Simulation summary

According to r2SCAN+rVV10, the reaction Si-H* + BCl3 → Si-BCl2* + HCl (ligand exchange on a hydrogen-ended surface) on Si(100)-(2×1), with one H on each dimer atom (1.18 nm² cell) (remark: not checked against measurements) has an activation barrier (from the adsorbed state) of 1.45 eV, a transition-state energy (relative to the separated reactants) of 1.20 eV, a reverse barrier (from the adsorbed products) of 0.79 eV and an overall barrier (largest rise from any state to a later one, desorption included) of 1.45 eV. According to optB88-vdW//r2SCAN+rVV10, the reaction RuO2(OH)(μ-O)* + H2 → (RuO2(OH)(μ-O)·H2)* (with its H-H bond parted) on methylated amorphous SiO2 (a model of SiOCH), with 2.8 Si-CH3 and 1.4 OH per nm², carrying the product of C-H* + RuO4 → C-(RuO4·H)* (supercell area of 1.45 nm²) (remark: not checked against measurements; a higher saddle may lie on the way; a spin crossing wasn't calculated; one patch of a glass that a learned potential made; the path was followed in a higher electronic state; the slab may have a lower form) has an activation barrier (from the adsorbed state) of 1.42 eV and a transition-state energy (relative to the separated reactants) of 1.34 eV. According to ωB97M-V//r2SCAN+rVV10 with a CCSD(T) cluster correction, the reaction GaCl3(g) + H* → GaCl2* + HCl(g) (exchange with a surface group; the two bonds swap partners) at a surface Ge atom next to Ge on H-covered Si(001)-2×1 (2.36 nm² cell) (remark: not checked against measurements) has an activation barrier (from the adsorbed state) of 1.29 eV, a transition-state energy (relative to the separated reactants) of 0.61 eV, a reverse barrier (from the adsorbed products) of 0.96 eV and an overall barrier (largest rise from any state to a later one, desorption included) of 1.29 eV. At the r2SCAN+rVV10 level, the etch step *AlF3 + HF(g) → *AlF3-F + H (on 1 O) (HF splitting its H-F bond) on fluorinated α-Al2O3(1-102), with 8.2 terminal F and 8.2 bridging F per nm² (in-plane cell area of 1.22 nm²) (remark: not checked against measurements; a higher saddle may lie on the way; a lower path may exist; a surface atom is also pulled from its site; the saddle covers only a later part of the step; the surface is metastable, as it has a lower form) shows an activation barrier (from the adsorbed state) of 2.66 eV and a transition-state energy (relative to the separated reactants) of 1.11 eV. At the RPBE//r2SCAN+rVV10 level, the reaction Ru(dmbd)(CO)3 → Ru(CO)3* + dmbd* (Ru(dmbd)(CO)3 = tricarbonyl(2,3-dimethylbutadiene)ruthenium) on clean TiN(100) (supercell area of 1.16 nm²) (remark: r2SCAN+rVV10 missed its lab check on barriers; from a constrained structure, not a true saddle) shows an activation barrier (from the adsorbed state) of 1.33 eV and a transition-state energy (relative to the separated reactants) of 1.98 eV. At the r2SCAN+rVV10 level, the etch step *NH2 + *NH → *N + NH3(g) (NH3 forming from NH2 and a neighbouring NH; once the site has reacted with 3 HCl) on bare GaN(10-10) (0.99 nm² cell) (remark: not checked against measurements; the initial surface may have a lower form) shows an activation barrier of 3.23 eV and a reverse barrier (from the adsorbed products) of 0.62 eV. According to rev-vdW-DF2//r2SCAN+rVV10, the reaction SiH4(g) → SiH3* + H* (dissociative adsorption) at the two atoms of one dimer (bare Ge and bare Ge) on clean Ge(001)-2×1, strained by −3.0% in its plane (2.41 nm² cell) (remark: r2SCAN+rVV10 missed its lab check on barriers) has an activation barrier (from the adsorbed state) of 0.74 eV, a transition-state energy (relative to the separated reactants) of 0.48 eV, a reverse barrier of 1.61 eV and an overall barrier (largest rise from any state to a later one) of 0.74 eV. According to RPBE//r2SCAN+rVV10, the reaction C (second layer) + Si (top layer) → C (top layer) + Si (second layer) (direct exchange between the top two layers; the two bonded atoms swap places directly, with no adatom or vacancy to help) on H-covered Si(001)-2×1, strained by +1.5% in its plane (2.44 nm² cell) (remark: not checked against measurements) has an activation barrier of 2.99 eV and a reverse barrier of 3.56 eV. At the rev-vdW-DF2//r2SCAN+rVV10 level, the reaction Ru(chd)(CO)3 → Ru(CO)3* + chd* (Ru(chd)(CO)3 = tricarbonyl(1,3-cyclohexadiene)ruthenium) on clean Mo(110) (supercell area of 1.12 nm²) (remark: r2SCAN+rVV10 missed its lab check on barriers; from a constrained structure, not a true saddle) shows an activation barrier (from the adsorbed state) of 0.93 eV and a transition-state energy (relative to the separated reactants) of -4.16 eV. At the r2SCAN+rVV10 level, the reaction N-Zr(C5H5)(NMe2)2* + NH3 → N-Zr(C5H5)(NH2)(NMe2)* + HNMe2 (co-reactant's ligand exchange; following N-H* + ZrCp(NMe2)3 → N-Zr(C5H5)(NMe2)2* + HNMe2; the grafted Zr is bonded to one NH of the surface) on β-Si3N4(0001) with 6.0 NH2 and 6.0 NH per nm² (1.50 nm² cell) (remark: this method missed its lab check on barriers) shows an activation barrier (from the adsorbed state) of 0.75 eV, a transition-state energy (relative to the separated reactants) of 0.34 eV, a reverse barrier (from the adsorbed products) of 0.34 eV and an overall barrier (largest rise from any state to a later one, desorption included) of 0.75 eV. According to optB88-vdW//r2SCAN+rVV10, the reaction O-H* + Ru(EtCp)(dmpd) → O-Ru(EtCp)* + Hdmpd (Ru(EtCp)(dmpd) = (2,4-dimethylpentadienyl)(ethylcyclopentadienyl)ruthenium) on amorphous Ta2O5 with 4.7 OH per nm² (1.27 nm² cell) (remark: r2SCAN+rVV10 missed its lab check on barriers; a lower path may exist; one patch of a glass that a learned potential made; the saddle may be that of another motion; the slab has a lower form) has an activation barrier (from the adsorbed state) of 0.61 eV and a transition-state energy (relative to the separated reactants) of -0.99 eV. At the r2SCAN+rVV10 level, the reaction NH2* + H* → NH3(g) (recombinative desorption) at two neighbouring top atoms (B-NH2 and Ga-H) on otherwise H-covered GaN(0001) (H on three top atoms in four, 1.05 nm² cell) (remark: this method missed its lab check on barriers; the reference surface relaxed to a lower form) shows an activation barrier of 1.40 eV, a reverse barrier (from the adsorbed products) of 0.48 eV and an overall barrier (largest rise from any state to a later one, desorption included) of 2.27 eV. According to r2SCAN+rVV10, the reaction O-AlMeCl* + H2O → O-AlCl(OH)* + CH4 (co-reactant's ligand exchange; following O-H* + AlMe2Cl → O-AlMeCl* + CH4; the grafted Al is bonded to one O and one OH of the surface) on amorphous InGaZnO4 with an areal OH density of 6.9 groups/nm² (surface supercell of 1.16 nm²) (remark: this method missed its lab check on barriers; a higher saddle may lie on the way; one patch of a glass that a learned potential made; other bonds change too; the barrier may be largely the molecule's release from another site) has an activation barrier (from the adsorbed state) of 1.27 eV, a transition-state energy (relative to the separated reactants) of 0.32 eV, a reverse barrier (from the adsorbed products) of 2.08 eV and an overall barrier (largest rise from any state to a later one, desorption included) of 1.27 eV. At the optB88-vdW//r2SCAN+rVV10 level, the reaction O-H* + Hf(OtBu)4 → O-Hf(OtBu)3* + tBuOH (Hf(OtBu)4 = tetrakis(tert-butoxo)hafnium) at a full inhibitor layer of acetylacetone (enol) (bound by Hacac + OH* → C5H7O2* + H2O; 3.3 per nm²) on amorphous HfO2 with 6.7 OH per nm² (1.19 nm² cell) (remark: not checked against measurements; crowded by its periodic images; from a constrained structure, not a true saddle; one patch of a glass that a learned potential made) shows an activation barrier (from the adsorbed state) of 4.47 eV.